DFT results

Calculations on a (10-10)-oriented NiAs-type NiSb surface (non-spin-polarized) with r2SCAN+rVV10 yield a workfunction of 4.7 eV.